Computed values

Within rev-vdW-DF2, Cl adatom on Mo(110) already carrying 7.1 N atoms/nm² (slab area 1.12 × 10⁻¹⁴ cm² per cell) (remark: the layer rearranges into a higher form than its reference, and a lower one may exist) is found to have a shortest Cl–Mo bond length between adsorbate and surface of 2.47 Å.